{"formula": "SiH2F2 adsorbed on Si-terminated ZrSi2(021) (axes c < a < b)", "xc": "detailed balance with unit sticking on r2SCAN+rVV10//rev-vdW-DF2", "remark": "the same calculation in rev-vdW-DF2 missed its lab check on binding energies", "log10(kd/s⁻¹) for desorption at 200 °C": 12.4, "log10(kd/s⁻¹) for desorption at 300 °C": 13.0, "log10(kd/s⁻¹) for desorption at 400 °C": 13.3}
{"formula": "gas-phase reaction [BiCl3]2 → 2 BiCl3", "xc": "a collision-limit estimate on ωB97M-V//PBE0-D3(BJ)", "remark": "not checked against measurements", "upper-bound log10 k(p→∞) at 200 °C, with k in s⁻¹": 12.3}
{"formula": "gaseous CoCp(N2)⁺", "case": "quartet, cation of: (cyclopentadienyl)(dinitrogen)cobalt", "xc": "B2GP-PLYP-D3(BJ)//ωB97X-D3(BJ)", "remark": "the doublet is spin-contaminated, so the true gap may differ much", "doublet-state electronic energy with respect to the quartet state [eV]": 0.38}
{"formula": "thermal ALD of Ir on Ir(111) from Ir(MeCp)(chd), then O2", "case": "doses: 10 Pa for 2 s then 100 Pa for 10 s, with 5 s purges, chd: 1,3-cyclohexadiene", "xc": "a mean-field microkinetic model on r2SCAN+rVV10//rev-vdW-DF2 (worse than guessing on published processes)", "remark": "this model missed its lab check; the model has no sink for the precursor's carbon, so any that stays limits growth; self-limited growth", "net growth per cycle (GPC) of Ir at 300 °C [atoms/nm²]": 1.5, "net growth per cycle (GPC) of Ir at 400 °C [atoms/nm²]": 1.7}
{"formula": "kotulskite (PdTe)", "sg": "P63/mmc", "case": "r2SCAN-relaxed structure", "xc": "LAK + Boltzmann transport with a constant relaxation time", "remark": "the same calculation in r2SCAN missed its lab check on Hall coefficients for a constant mean free path; the mean Hall coefficient's sign depends on the scattering that is assumed", "ordinary low-field Hall coefficient RH for B ∥ a at 295 K (negative for electrons) [×10⁻¹⁰ m³/C]": 1.94, "295 K low-field ordinary Hall coefficient (B along c, electrons negative, holes positive) [×10⁻¹⁰ m³/C]": -1.47, "ordinary ⟨RH⟩ (295 K, B → 0, orientation average) [×10⁻¹⁰ m³/C]": 0.804}
{"formula": "amorphous Si28B24N54C8H10 cell representing SiBCN with 8 at.% H", "case": "reaction B-C + H2 → B-H + H-C of one molecule with one B-C bond, single typical site: bond length 1.57 Å, B under attack with 2 N and 1 C neighbors, departing C with 2 B and 2 Si neighbors at 108°, 113° and 114° to the bond", "xc": "rev-vdW-DF2 on r2SCAN+rVV10 geometries", "remark": "not checked against measurements; the glass is a bond-switching model; this glass's gap and easiest reactions may be those of defects", "reactant complex energy with respect to the isolated molecule and the empty glass [eV]": 0.41}
{"formula": "SiO2(101) (α-cristobalite, 4.9 OCH3/nm²)", "case": "band of the antisymmetric C-H stretch of CH3 bonded to O (16 modes per cell), 1.6 nm² supercell", "xc": "r2SCAN+rVV10", "remark": "not checked against measurements", "IIR per cell (E ⊥ surface) [km/mol]": 84}
{"formula": "unpassivated, adsorbate-free Si(001) surface, 2×1", "case": "reaction SiHCl3(g) → SiHCl2* + Cl* (dissociative adsorption; the two halves go to the two atoms of one dimer) at whichever two nearby dimer atoms give the lowest path (bare Si and bare Si), surface cell area 2.36 nm²", "xc": "transition-state theory on r2SCAN+rVV10", "remark": "this method missed its lab check on barriers; a barrierless path may exist", "log10 of the rate coefficient in s⁻¹ for crossing the barrier out of the adsorbed state at 800 °C": 11.2, "log10 of the rate coefficient in s⁻¹ for crossing the barrier out of the adsorbed state at 1000 °C": 11.3}
{"formula": "vapor-phase ligand metathesis of Pt(CH2CHCH2)2 with SiH2Cl2 giving Pt(CH2CHCH2)Cl and SiH2ClCH2CHCH2", "xc": "CCSD(T)//ωB97X-D3(BJ)", "remark": "not checked against measurements", "ΔH_rxn at 298 K [kJ/mol]": 67.6}
{"formula": "a-In–Ga–Zn–O with cation ratio In:Ga:Zn = 10:1:1", "case": "O atom (bonded to 2 In and 2 Zn; 3.74 Å from the defect) at an O vacancy holding one H (charge +1; as H on metal; the missing O was bonded to 2 In, 1 Ga and 1 Zn; nearest metals In at 2.1 Å, Zn at 2.2 Å, In at 2.2 Å, Ga at 2.4 Å and In at 3.6 Å)", "xc": "LAK on r2SCAN geometries", "remark": "such values missed their lab check; a learned potential made the glass", "¹⁷O quadrupolar coupling constant C_Q [MHz]": 2.71}
{"formula": "single interstitial Rh atom in a-Al2O3", "case": "net charge +1, mean of per-cell minimum-energy sites", "xc": "DFT (r2SCAN)", "remark": "this method missed its lab check; a learned potential made the glass", "d_min(Rh–X), X = any neighbouring atom [Å]": 2.08}
{"formula": "CoCl2(10-14)", "case": "reaction Co* + Cl* + Hacac(g) → Co(acac)* + HCl(g) at a top Co atom (originally bonded to 5 Cl), surface unit cell of 1.49 nm²", "xc": "r2SCAN+rVV10", "remark": "not checked against measurements", "ΔE_uptake of the ligand [eV]": 0.20}